crystal, case, functional, remark, O K-edge absorption onset at a cross section of 0.25 Mb [eV], "O K-edge XAS intensity-weighted average energy (IWAE, 528–548 eV) [eV]", "E_peak (O K-edge XAS, peak 1 of 2) [eV]", "E_peak (O K-edge XAS, 2nd of 2 peaks) [eV]"
amorphous InGaZnO4, "O atom (neighbours Ga at 1.83 Å (which has 4 O), In at 2.11 Å (6 O), In at 2.18 Å (6 O), In at 2.27 Å (6 O)), defect-free, quenched sample 5, 1 eV broadening, energy scale calibrated to ZnO's measured peak", LAK with a full core hole on r2SCAN geometries, such values missed their lab check; a learned potential made the glass, 532.50, 538.68, 533.9, 538.0